Simulation summary

| Compound | Symmetry | Case | Method | Remark | Mode I critical stress intensity factor from the Griffith criterion, minimized over crack-front directions [MPa m^0.5] | Highest mode-I Griffith critical stress intensity KG among all crack-front directions [MPa m^0.5] |
|---|---|---|---|---|---|---|
| InN (indium nitride) | P63mc | decohesion between adjacent (10-10) planes, wurtzite structure | r2SCAN | this method missed its lab check; leaves out plastic flow and lattice trapping | 0.69 | 0.70 |